Computed values

Task: estimate the optB88-vdW//rev-vdW-DF2 result for AlHF2 on Mo(110) (remark: the same calculation in rev-vdW-DF2 missed its lab check on binding energies; a bond is so stretched that an adsorbate may be little more than its pieces).
Answer: harmonic free energy of adsorption at 10 Pa and 200 °C -1.17 eV, harmonic free energy of adsorption at 10 Pa and 300 °C -0.92 eV and harmonic free energy of adsorption at 10 Pa and 400 °C -0.68 eV

Q: What does optB88-vdW//rev-vdW-DF2 give for adsorbed SiCl3OH on the Ru/Si-terminated (110) surface of CsCl-type RuSi (remark: the same calculation in rev-vdW-DF2 missed its lab check on binding energies)?
A: The harmonic free energy of adsorption at 10 Pa and 200 °C is 0.70 eV, the harmonic free energy of adsorption at 10 Pa and 300 °C is 0.96 eV and the harmonic free energy of adsorption at 10 Pa and 400 °C is 1.22 eV.

Task: estimate the r2SCAN+rVV10//rev-vdW-DF2 result for CH3CH(CH3)CH3 adsorbed on Al-terminated γ-TiAl(110) (remark: the same calculation in rev-vdW-DF2 missed its lab check on binding energies; the slab's lower magnetic state isn't used).
Answer: harmonic free energy of adsorption at 10 Pa and 200 °C 0.76 eV, harmonic free energy of adsorption at 10 Pa and 300 °C 0.97 eV and harmonic free energy of adsorption at 10 Pa and 400 °C 1.18 eV

Q: What does rev-vdW-DF2 give for AlCpCl2 adsorbed on Al/Rh-terminated RhAl(110) (remark: this method missed its lab check on binding energies)?
A: The harmonic free energy of adsorption at 10 Pa and 200 °C is -1.25 eV, the harmonic free energy of adsorption at 10 Pa and 300 °C is -0.95 eV and the harmonic free energy of adsorption at 10 Pa and 400 °C is -0.66 eV.

Task: estimate the optB88-vdW//rev-vdW-DF2 result for NH3 adsorbed on the Si-terminated Mo5Si3(110) surface (remark: the same calculation in rev-vdW-DF2 missed its lab check on binding energies).
Answer: harmonic free energy of adsorption at 10 Pa and 200 °C 0.23 eV, harmonic free energy of adsorption at 10 Pa and 300 °C 0.45 eV and harmonic free energy of adsorption at 10 Pa and 400 °C 0.67 eV

Task: estimate the r2SCAN+rVV10//rev-vdW-DF2 result for cyclo[C(C(CH2)(CH3))CHCHC(CH3)CHCH] adsorbed on Ru(0001) (remark: the same calculation in rev-vdW-DF2 missed its lab check on binding energies).
Answer: harmonic free energy of adsorption at 10 Pa and 200 °C -3.07 eV, harmonic free energy of adsorption at 10 Pa and 300 °C -2.73 eV and harmonic free energy of adsorption at 10 Pa and 400 °C -2.40 eV

Q: What does r2SCAN+rVV10//rev-vdW-DF2 give for single-atom F adsorbate on the Co(0001) facet (remark: the same calculation in rev-vdW-DF2 missed its lab check on binding energies)?
A: The harmonic free energy of adsorption at 10 Pa and 200 °C is -3.55 eV, the harmonic free energy of adsorption at 10 Pa and 300 °C is -3.34 eV and the harmonic free energy of adsorption at 10 Pa and 400 °C is -3.14 eV.

Task: estimate the optB88-vdW//rev-vdW-DF2 result for Si2H6 adsorbed on Sc/Si-terminated ScSi(010) (axes c < a < b) (remark: the same calculation in rev-vdW-DF2 missed its lab check on binding energies).
Answer: harmonic free energy of adsorption at 10 Pa and 200 °C -0.63 eV, harmonic free energy of adsorption at 10 Pa and 300 °C -0.36 eV and harmonic free energy of adsorption at 10 Pa and 400 °C -0.10 eV

Q: What does r2SCAN+rVV10//rev-vdW-DF2 give for AlH(CH3)2 adsorbed on Al/Co-terminated CoAl(110) (remark: the same calculation in rev-vdW-DF2 missed its lab check on binding energies; some starts fell apart, so it may be short-lived; the slab's lower magnetic state isn't used)?
A: The harmonic free energy of adsorption at 10 Pa and 200 °C is -1.59 eV, the harmonic free energy of adsorption at 10 Pa and 300 °C is -1.33 eV and the harmonic free energy of adsorption at 10 Pa and 400 °C is -1.08 eV.

Task: estimate the r2SCAN+rVV10//rev-vdW-DF2 result for cyclo[CH2CH2CH2CH2CH2CH2CH2CH2] adsorbed on Ir(211) (remark: the same calculation in rev-vdW-DF2 missed its lab check on binding energies).
Answer: harmonic free energy of adsorption at 10 Pa and 200 °C -0.07 eV, harmonic free energy of adsorption at 10 Pa and 300 °C 0.19 eV and harmonic free energy of adsorption at 10 Pa and 400 °C 0.45 eV

Task: estimate the RPBE//rev-vdW-DF2 result for the Si-terminated MoSi2(10-11) slab (hexagonal bulk structure) with MoOBr3 adsorbed (remark: the same calculation in rev-vdW-DF2 missed its lab check on binding energies; the surface itself rearranges; some starts fell apart, so it may be short-lived).
Answer: harmonic free energy of adsorption at 10 Pa and 200 °C 0.08 eV, harmonic free energy of adsorption at 10 Pa and 300 °C 0.39 eV and harmonic free energy of adsorption at 10 Pa and 400 °C 0.70 eV

Q: What does rev-vdW-DF2 give for CH3CHCHC(CH3)O adsorbed on Al3Sc(111) exposing both Al and Sc atoms (remark: this method missed its lab check on binding energies)?
A: The harmonic free energy of adsorption at 10 Pa and 200 °C is -0.81 eV, the harmonic free energy of adsorption at 10 Pa and 300 °C is -0.51 eV and the harmonic free energy of adsorption at 10 Pa and 400 °C is -0.21 eV.

Task: estimate the r2SCAN+rVV10//rev-vdW-DF2 result for TiF3 adsorbed on the Al-terminated Al3Ti(110) surface (remark: the same calculation in rev-vdW-DF2 missed its lab check on binding energies; may include the slab's own magnetism).
Answer: harmonic free energy of adsorption at 10 Pa and 200 °C -1.36 eV, harmonic free energy of adsorption at 10 Pa and 300 °C -1.08 eV and harmonic free energy of adsorption at 10 Pa and 400 °C -0.80 eV

Task: estimate the r2SCAN+rVV10//rev-vdW-DF2 result for HI adsorbed on Si-terminated PtSi(011) (axes b < a < c) (remark: the same calculation in rev-vdW-DF2 missed its lab check on binding energies; some starts fell apart, so it may be short-lived).
Answer: harmonic free energy of adsorption at 10 Pa and 200 °C 0.72 eV, harmonic free energy of adsorption at 10 Pa and 300 °C 0.92 eV and harmonic free energy of adsorption at 10 Pa and 400 °C 1.12 eV

Q: What does RPBE//rev-vdW-DF2 give for Rh(acac)(CO)2 on Rh(211) (acac: acetylacetonate) (remark: the same calculation in rev-vdW-DF2 missed its lab check on binding energies; some starts fell apart, so it may be short-lived)?
A: The harmonic free energy of adsorption at 10 Pa and 200 °C is -0.32 eV, the harmonic free energy of adsorption at 10 Pa and 300 °C is -0.03 eV and the harmonic free energy of adsorption at 10 Pa and 400 °C is 0.26 eV.

Q: What does rev-vdW-DF2 give for AlBr on W(110) (remark: this method missed its lab check on binding energies)?
A: The harmonic free energy of adsorption at 10 Pa and 200 °C is -1.65 eV, the harmonic free energy of adsorption at 10 Pa and 300 °C is -1.41 eV and the harmonic free energy of adsorption at 10 Pa and 400 °C is -1.17 eV.

Q: What does rev-vdW-DF2 give for CH4 adsorbed on NiSi(111) exposing both Ni and Si atoms (remark: this method missed its lab check on binding energies)?
A: The harmonic free energy of adsorption at 10 Pa and 200 °C is 0.64 eV, the harmonic free energy of adsorption at 10 Pa and 300 °C is 0.79 eV and the harmonic free energy of adsorption at 10 Pa and 400 °C is 0.94 eV.

Task: estimate the RPBE//rev-vdW-DF2 result for SiO adsorbed on Si-terminated Mo3Si(110) (remark: the same calculation in rev-vdW-DF2 missed its lab check on binding energies).
Answer: harmonic free energy of adsorption at 10 Pa and 200 °C -0.94 eV, harmonic free energy of adsorption at 10 Pa and 300 °C -0.70 eV and harmonic free energy of adsorption at 10 Pa and 400 °C -0.46 eV

Task: estimate the rev-vdW-DF2 result for SiHI3 adsorbed on the Si-terminated CoSi2(111) surface (remark: this method missed its lab check on binding energies).
Answer: harmonic free energy of adsorption at 10 Pa and 200 °C 0.69 eV, harmonic free energy of adsorption at 10 Pa and 300 °C 0.96 eV and harmonic free energy of adsorption at 10 Pa and 400 °C 1.22 eV

Q: What does optB88-vdW//rev-vdW-DF2 give for WI4 adsorbed on Si-terminated tetragonal WSi2(112) (remark: the same calculation in rev-vdW-DF2 missed its lab check on binding energies; the surface itself rearranges; some starts fell apart, so it may be short-lived)?
A: The harmonic free energy of adsorption at 10 Pa and 200 °C is -2.29 eV, the harmonic free energy of adsorption at 10 Pa and 300 °C is -2.00 eV and the harmonic free energy of adsorption at 10 Pa and 400 °C is -1.71 eV.

Q: What does optB88-vdW//rev-vdW-DF2 give for CH2NH adsorbed on Si-terminated TiSi2(111) (Strukturbericht C54) (remark: the same calculation in rev-vdW-DF2 missed its lab check on binding energies)?
A: The harmonic free energy of adsorption at 10 Pa and 200 °C is -0.36 eV, the harmonic free energy of adsorption at 10 Pa and 300 °C is -0.09 eV and the harmonic free energy of adsorption at 10 Pa and 400 °C is 0.18 eV.

Task: estimate the optB88-vdW//rev-vdW-DF2 result for Hacac adsorbed on Al/Ir-terminated IrAl(110) (Hacac: acetylacetone (enol)) (remark: the same calculation in rev-vdW-DF2 missed its lab check on binding energies).
Answer: harmonic free energy of adsorption at 10 Pa and 200 °C 0.01 eV, harmonic free energy of adsorption at 10 Pa and 300 °C 0.33 eV and harmonic free energy of adsorption at 10 Pa and 400 °C 0.64 eV

Task: estimate the r2SCAN+rVV10//rev-vdW-DF2 result for SiCl3OCH3 adsorbed on the Si-terminated NbSi2(10-12) surface (remark: the same calculation in rev-vdW-DF2 missed its lab check on binding energies).
Answer: harmonic free energy of adsorption at 10 Pa and 200 °C 0.79 eV, harmonic free energy of adsorption at 10 Pa and 300 °C 1.04 eV and harmonic free energy of adsorption at 10 Pa and 400 °C 1.29 eV

Task: estimate the optB88-vdW//rev-vdW-DF2 result for CH3CH(CH3)NCHCH3 adsorbed on NiAl(110) exposing both Al and Ni atoms (remark: the same calculation in rev-vdW-DF2 missed its lab check on binding energies).
Answer: harmonic free energy of adsorption at 10 Pa and 200 °C 0.24 eV, harmonic free energy of adsorption at 10 Pa and 300 °C 0.51 eV and harmonic free energy of adsorption at 10 Pa and 400 °C 0.77 eV